Computed values

When NaBeAs in P63/mmc (on the lattice of NaBeSb) is calculated with DD-r2SCANH, the calculated minimum direct band gap is 2.116 eV.

When Mg2Pb3Se3Te3Zn in Cm (in the unit cell of Mg2ZnCd3Se3Te3) is calculated with DFT (LDA), the calculated minimum direct band gap is 0.532 eV.

We ran DFT (PBEsol) on half-Heusler PbPtZr and found that its calculated minimum direct band gap is 1.547 eV.

When GaGeP in P3m1 is calculated with hybrid DFT (HSE06), the calculated minimum direct band gap is 1.505 eV, the direction-averaged hole mass mh (harmonic mean) is 0.161 m_e, the Hill shear modulus is 56.24 GPa, the E_VRH is 137.0 GPa, the elastic constant C11 is 163.2 GPa and the elastic constant C12 is 43.82 GPa.

When roquesite (CuInS2) (ε_biax = +1.5% in the (001) plane) is calculated with hybrid DFT (HSE06), the calculated minimum direct band gap is 1.171 eV. When unstrained CuInS2 (tetragonal, I-42d) is measured, the band gap is 1.5 eV (direct).

We ran DFT (LDA) on Na3In2GaO6 in P-31m (+1% uniaxial strain along [0001]) and found that its calculated minimum direct band gap is 2.131 eV.

When Cl6HgPt in C2/m is calculated with TASK, the calculated minimum direct band gap is 1.901 eV.

We ran r2SCANh on Cl6In2LaRb in R3 and found that its calculated minimum direct band gap is 4.641 eV.

When Li3NbO9Ta2 in Cmmm is calculated with hybrid DFT (HSE06), the calculated minimum direct band gap is 3.834 eV.

We ran DFT (LDA) on ordered ZnGePSb0.5As0.5 in P1 (+2.4% biaxial strain parallel to (001), zero out-of-plane strain) (remark: doubtful: the gap is so narrow that the bands may be crossed or inverted) and found that its calculated minimum direct band gap is 0.024 eV.

When orthorhombic CsPbBr3 in Pnma (-1.2% uniaxial strain along [100]) is calculated with hybrid DFT (HSE06), the calculated minimum direct band gap is 3.841 eV.

We ran DFT (r2SCAN) on Al2N4ScY in P2/m (in the unit cell of ScInAl2N4) and found that its calculated minimum direct band gap is 0.983 eV.

We ran GLLB-SC on ordered AlP0.5Sb0.5 in P3m1 (+1.5% uniaxial deformation along [11-20]) and found that its calculated minimum direct band gap is 0.973 eV.

When ordered In0.5Al0.5Sb in P-4m2 (P = 1 GPa) is calculated with M06-SX, the calculated minimum direct band gap is 1.472 eV.

We ran RS-DDH on ordered Ba0.75Ca0.25Se in P4/mmm ([110] axis strained by -4.5%, remaining dimensions unchanged) and found that its calculated minimum direct band gap is 2.957 eV.

We ran hybrid DFT (HSE06) on BaCdOSe in P63mc (+1.5% biaxial strain parallel to (0001), zero out-of-plane strain) and found that its calculated minimum direct band gap is 2.531 eV.